Calculated properties

trigonal cadmium mercury telluride (CdHgTe₂) (P3m1, No. 156), +1.5% biaxial strain in (0001), no Poisson relaxation by DFT-LDA => softest optical mode frequency at q = 0 (negative if unstable) 24.27 cm^-1